adlayer of iPr-amd on Al/Cu-terminated θ-CuAl2(101), 1.88 nm² cell, iPr-amd: N,N'-diisopropylacetamidinate | RPBE//rev-vdW-DF2 (remark: not checked against measurements) | mean energy of formation per adspecies at a surface density of 0.5 nm⁻², relative to CH4(g), NH3(g) and H2(g) 8.28 eV | mean energy of formation per adspecies at a surface density of 1.1 nm⁻², relative to CH4(g), NH3(g) and H2(g) 8.43 eV | mean energy of formation per adspecies at a surface density of 1.6 nm⁻², relative to CH4(g), NH3(g) and H2(g) 8.66 eV
C2H5 overlayer on the Al/Cu-terminated η2-CuAl(001) surface, indexed with b < c < a, 1.23 nm² cell | RPBE//rev-vdW-DF2 (remark: not checked against measurements; the surface itself rearranges; a forced packing, past saturation) | average formation energy per adsorbate with respect to CH4 and H2 gases, 8.9 adsorbates/nm² 2.49 eV
an adlayer of CN on Rh(100), 1.16 nm² cell | RPBE//rev-vdW-DF2 | mean energy of formation per adspecies at a surface density of 0.9 nm⁻², relative to CH4(g), NH3(g) and H2(g) 2.12 eV | mean energy of formation per adspecies at a surface density of 3.4 nm⁻², relative to CH4(g), NH3(g) and H2(g) 2.19 eV | mean energy of formation per adspecies at a surface density of 5.2 nm⁻², relative to CH4(g), NH3(g) and H2(g) 2.28 eV | mean energy of formation per adspecies at a surface density of 6.9 nm⁻², relative to CH4(g), NH3(g) and H2(g) 2.40 eV | mean energy of formation per adspecies at a surface density of 8.6 nm⁻², relative to CH4(g), NH3(g) and H2(g) 2.82 eV | mean energy of formation per adspecies at a surface density of 10.3 nm⁻², relative to CH4(g), NH3(g) and H2(g) 3.12 eV
NH2 adlayer on Al-terminated D0₂₃ ZrAl3(110), 1.47 nm² cell | rev-vdW-DF2 (remark: not checked against measurements; the surface itself rearranges; may be far too high, as forms that rebuild the surface were set aside) | average formation energy per adsorbate with respect to NH3 and H2 gases, 12.2 adsorbates/nm² -0.66 eV | average formation energy per adsorbate with respect to NH3 and H2 gases, 14.3 adsorbates/nm² -0.55 eV | average formation energy per adsorbate with respect to NH3 and H2 gases, 16.3 adsorbates/nm² -0.27 eV
an adlayer of EtCp on Al-terminated NiAl(100), 1.49 nm² cell | rev-vdW-DF2 (remark: not checked against measurements) | average formation energy per adsorbate with respect to CH4 and H2 gases, 0.7 adsorbates/nm² 4.66 eV | average formation energy per adsorbate with respect to CH4 and H2 gases, 1.3 adsorbates/nm² 4.68 eV | average formation energy per adsorbate with respect to CH4 and H2 gases, 2.0 adsorbates/nm² 4.73 eV | average formation energy per adsorbate with respect to CH4 and H2 gases, 2.7 adsorbates/nm² 4.87 eV | average formation energy per adsorbate with respect to CH4 and H2 gases, 3.3 adsorbates/nm² 5.43 eV | average formation energy per adsorbate with respect to CH4 and H2 gases, 4.0 adsorbates/nm² 5.80 eV